DFT results

[WC] CaNi2P2O8 (R-3), neutral Ca vacancy, 52-atom cell, from the pure elements (remark: doubtful: it includes the strain energy of another functional's geometry): defect formation energy = 8.11 eV